First-principles data

At the PET-MAD-S 1.6 (machine-learned potential) level, CsAlTe2 (I4/mcm) shows an elastic constant C44 of 9.75 GPa, a Poisson's ratio (Hill average) of 0.256, a longitudinal speed of sound in a polycrystal of 2.704 km/s, a transverse speed of sound in a polycrystal of 1.549 km/s and an elastic Debye temperature of 152.9 K. At the MACE-MPA-0 (machine-learned potential) level, a neutral V_{P} center in C2GaNb4P (P-6m2) (relative to the pure elements, supercell of 32 atoms) shows a formation energy of 2.40 eV.